DFT results

compound  space group  method  density of states within about 0.2 eV of the Fermi level [states/eV per atom]
ordered Zr0.25Ti0.75C  I4/mmm  r²SCAN  0.129